rev-vdW-DF2 run on MgRhZn, (001) film, about 14 Å thick (on the ordered crystal's own axes), with Ag for the outermost Mg finished: vacuum work function = 5.2 eV
r2SCAN+D4 run on Ca2Mg3Ga (No. 166), V_{Mg}⁰, relative to the pure elements, supercell of 24 atoms (remark: doubtful: it includes the strain energy of another functional's geometry) finished: defect formation enthalpy ΔHf = 1.0 eV
HISS run on Ca3MgPd8 (No. 8) finished: mean density of states in a window of roughly ±0.4 eV centred on EF = 0.330 states/eV per atom
DFT-LDA run on Ir7Pt (Fm-3m), neutral O interstitial, 32-atom cell finished: mean density of states in a window of roughly ±0.4 eV centred on EF = 1.057 states/eV per atom
SevenNet-l3i5 (machine-learned potential) run on MgCd3Ga5 (No. 42) (remark: doubtful: it relaxed to a cell whose proportions differ from the given one's by over 8%) finished: ΔHf = 0.0 eV/atom
DFT (r2SCAN) run on Ta5Mo4Pt (No. 123), (110) face, slab thickness = 4.6 Å finished: average nearest-neighbour interatomic distance = 2.606 Å, distance between the top and bottom atomic planes of the slab = 2.122 Å, shortest interatomic distance = 2.568 Å
WC run on Rb2HfCl6 (rubidium hexachlorohafnate) (No. 148), (0001) face, slab thickness = 11.6 Å (remark: doubtful: it includes the strain energy of another functional's geometry) finished: surface energy γ = 0.0 J/m^2
DFT (r2SCAN) run on Al4Zr2C5 (No. 166), F_{C} (next to 3 Al and 3 Zr), 1 of 20 replaced finished: lattice constant a = 3.350 Å, lattice constant c = 41.18 Å, ⟨dNN⟩ (dopant site, 6-fold coordination) = 2.464 Å, atomic volume change ΔΩ/Ω0 = 0.850 %
SevenNet-0 (machine-learned potential) run on TiIrO4 (I41md) finished: cell volume per atom = 11 A^3/atom
r2SCAN+rVV10 run on ordered Mn3Si0.5Ge0.5 (No. 123) (remark: doubtful: the cells may be in different spin or electronic states, so their differences needn't come from the stated change) finished: net spin moment = 1.8 Bohr magnetons per atom
DFT (PBEsol) run on α-elemental tin (No. 227), Ti_{Sn}, 1 of 32 replaced finished: ΔE_sub = 1.9 eV
HSEsol run on Ga3NP2 (I-4m2), (100) surface, 5.5 Å film finished: ionization energy = 5.5 eV
DFT (r2SCAN) run on RhPt3 (No. 123), (110) face, slab thickness = 7.8 Å finished: vacuum work function = 5.6 eV
DFT (PBEsol) run on Hg4Sr3ZnO8 (No. 166) finished: cell volume per atom = 18 A^3/atom
DFT (r2SCAN) run on SrZrO3 (Pnma), Bi substituting for Zr, 1 in 8 (remark: doubtful: the moment doesn't fit the electron count, so bands are partly filled on this k-mesh) finished: total spin moment ms of the cell = 0.778 μB, maximum site-projected spin moment = 0.135 μB
PBEsol0 run on α-trizinc diphosphide finished: theoretical maximum bandgap in the neighbourhood of the Fermi energy = 1.766 eV, theoretical electronic gap between occupied and empty levels = 1.766 eV; vs expt.: band gap = 1.5 eV (300 K, direct)
r2SCAN+rVV10 run on Ga2Al5P4As3 (No. 160), Se_{P} (site 3 of 4), 1 of 16 replaced finished: ΔE_sub = 0.8 eV
r2SCAN+SOC run on Ta3Mo5 (No. 107), vanadium incorporated on the tantalum sublattice (next to 8 Mo and 6 Ta), 1 of 12 replaced (remark: doubtful: it includes the strain energy of another functional's geometry) finished: ΔE_sub = 0.3 eV
DFT (r2SCAN) run on SnGe4S2Te3 (Cm) finished: theoretical maximum bandgap in the neighbourhood of the Fermi energy = 0.619 eV, theoretical electronic gap between occupied and empty levels = 0.619 eV
hybrid DFT (HSE06) run on Ti4CoBi2 (I4/mcm), (101) surface, 8.7 Å film (remark: doubtful: it includes the strain energy of another functional's geometry) finished: surface energy γ = 1.6 J/m^2
DFT (PBEsol) run on AgAuPdSn (No. 216), (110) face, slab thickness = 18.4 Å finished: mean density of states in a window of roughly ±0.2 eV centred on EF = 0.361 states/eV per atom
MS0 run on BaCo2Ge2 (No. 139), (100) face, slab thickness = 4.0 Å (remark: doubtful: it includes the strain energy of another functional's geometry) finished: surface energy γ = 1.1 J/m^2
MS2 run on spinel FeRh2S4 finished: theoretical band gap = 0.0 eV
MGGAC run on HfZr7N8 (P-6m2) finished: mean density of states in a window of roughly ±0.4 eV centred on EF = 0.263 states/eV per atom